At the r2SCAN meta-GGA level, Sr₃CaPb₁₂ (Im3̄m) (remark: doubtful: the cell and its end members may not have kept one structure) shows an energy of mixing from SrPb3 and CaPb3 in the Pm-3m structure of 0.035 meV/atom.